Computed values

When a Ga atom (bonded to 4 O; 3.71 Å from the defect) at an O vacancy (charge 0; the missing O was bonded to 1 In and 3 Zn; nearest metals In at 1.4 Å, Zn at 1.7 Å, Zn at 2.1 Å, Zn at 2.4 Å and Ga at 3.7 Å) in melt-quenched amorphous InGaZnO₄ (quench rate 270 K/ps) is calculated with DFT (r2SCAN) (remark: such values missed their lab check; a learned potential made the glass; the sign means little, as η is near 1), the quadrupole interaction constant C_Q of the ⁷¹Ga nucleus is 11.5 MHz and the EFG asymmetry parameter η is 0.95.
We ran HSE06 on r²SCAN geometries on a Ga atom (bonded to 4 O; 3.86 Å from the defect) at an O vacancy holding one H (charge +1; as H on metal; the missing O was bonded to 3 Ga; nearest metals Ga at 1.8 Å, Ga at 2.0 Å, Ga at 2.3 Å, Ga at 3.1 Å and Ga at 3.2 Å) in amorphous-phase Ga₂O₃ (remark: such values missed their lab check; a learned potential made the glass) and found that its quadrupole interaction constant C_Q of the ⁷¹Ga nucleus is 6.3 MHz.